compound & space group & system & functional & mean atomic volume [Å³/atom] \\
\hline
Ga$_2$PN & P3m1, no. 156 & - & MS-PBEl & 16 \\
LaH2Br & R-3m & at 3 GPa & HSE06+D3 & 17 \\